First-principles data

DFT (PBE) run on PdCo2Fe3 (#65), (100) surface, 8.0 Å thick layer finished: mean nearest-neighbour (NN) spacing = 2.472 Å, film thickness t from the outermost nuclear positions = 6.343 Å, minimum nearest-neighbour distance = 2.420 Å
DFT (PBEsol) run on Ba2YTaO6 (Fm-3m), (110) surface, 8.9 Å film finished: mean nearest-neighbour (NN) spacing = 2.142 Å, film thickness t from the outermost nuclear positions = 8.473 Å, minimum nearest-neighbour distance = 1.860 Å